## FeNiAu (Imm2)
DFT-r2SCAN results
electrons per atom (filled shells, Fe 3d): 6.6
band centre from the Fermi level (filled shells, Fe 3d): -3.65 eV
electrons per atom (filled shells, Ni 3d): 8.9
band centre from the Fermi level (filled shells, Ni 3d): -2.03 eV
electrons per atom (filled shells, Au 5d): 9.7
band centre from the Fermi level (filled shells, Au 5d): -5.23 eV

## Ca2Ir4Ga3Al (P-4m2)
DFT-r2SCAN results
electrons per atom (filled shells, Al 3p): 2.0
band centre from the Fermi level (filled shells, Al 3p): -3.83 eV

## Sr2ZnBi5 (I4mm)
r2SCAN+rVV10 results
electrons per atom (filled shells, Zn 3d): 10
band centre from the Fermi level (filled shells, Zn 3d): -7.45 eV
electrons per atom (filled shells, Bi 6s): 1.9
band centre from the Fermi level (filled shells, Bi 6s): -10.88 eV
electrons per atom (filled shells, Bi 6p): 3.6
band centre from the Fermi level (filled shells, Bi 6p): -2.50 eV

## CeP5 (P21/m)
DFT-r2SCAN results
electrons per atom (filled shells, Ce 5d): 1.9
band centre from the valence band top (filled shells, Ce 5d): -3.36 eV
electrons per atom (filled shells, Ce 4f): 1.2
band centre from the valence band top (filled shells, Ce 4f): -0.33 eV
electrons per atom (filled shells, P 3p): 3.4
band centre from the valence band top (filled shells, P 3p): -4.16 eV

## Hg2Tl6SeS2 (C2/m)
r2SCAN+rVV10 results
electrons per atom (filled shells, Hg 5d): 9.9
band centre from the valence band top (filled shells, Hg 5d): -7.12 eV
electrons per atom (filled shells, Tl 6s): 1.8
band centre from the valence band top (filled shells, Tl 6s): -5.22 eV
electrons per atom (filled shells, Tl 6p): 1.2
electrons per atom (filled shells, Se 4p): 4.5

## C3H10Cl2N2Pt (Pbcm)
r2SCAN+rVV10 results
electrons per atom (filled shells, N 2p): 3.8
band centre from the valence band top (filled shells, N 2p): -7.38 eV
electrons per atom (filled shells, H 1s): 0.6
band centre from the valence band top (filled shells, H 1s): -6.63 eV
electrons per atom (filled shells, Pt 5d): 8.6
band centre from the valence band top (filled shells, Pt 5d): -2.23 eV

## La2RhPd (P21/m)
DFT-r2SCAN results
electrons per atom (filled shells, Pd 4d): 9.2
band centre from the Fermi level (filled shells, Pd 4d): -3.44 eV

## beta-Zr2N2S
DFT-r2SCAN results
electrons per atom (filled shells, Zr 4d): 2.1
band centre from the valence band top (filled shells, Zr 4d): -3.73 eV
electrons per atom (filled shells, N 2p): 4.1
band centre from the valence band top (filled shells, N 2p): -3.21 eV
electrons per atom (filled shells, S 3p): 4.8
band centre from the valence band top (filled shells, S 3p): -3.07 eV

## glaserite-type K3ScV2O8
DFT-r2SCAN results
electrons per atom (filled shells, K 3p): 6.0
band centre from the valence band top (filled shells, K 3p): -11.29 eV
electrons per atom (filled shells, Sc 3d): 1.2
band centre from the valence band top (filled shells, Sc 3d): -2.67 eV
electrons per atom (filled shells, V 3d): 3.0
band centre from the valence band top (filled shells, V 3d): -2.89 eV

## YTaRu2 (Fm-3m)
DFT-r2SCAN results
electrons per atom (filled shells, Y 4d): 2.2
band centre from the Fermi level (filled shells, Y 4d): -3.11 eV
electrons per atom (filled shells, Ta 5d): 3.6
band centre from the Fermi level (filled shells, Ta 5d): -2.97 eV
electrons per atom (filled shells, Ru 4d): 7.4
band centre from the Fermi level (filled shells, Ru 4d): -2.81 eV

## MnCmO4 (I41/amd)
r2SCAN+U results
electrons per atom (filled shells, Mn 3d): 4.8
band centre from the valence band top (filled shells, Mn 3d): -4.39 eV
electrons per atom (filled shells, Cm 6d): 1.1
band centre from the valence band top (filled shells, Cm 6d): -3.69 eV
electrons per atom (filled shells, Cm 5f): 7.1
band centre from the valence band top (filled shells, Cm 5f): -0.91 eV

## BaRhZn2Ge (P4/mmm)
DFT-r2SCAN results
electrons per atom (filled shells, Ge 4s): 1.6
band centre from the Fermi level (filled shells, Ge 4s): -8.83 eV
electrons per atom (filled shells, Ge 4p): 3.4
band centre from the Fermi level (filled shells, Ge 4p): -2.81 eV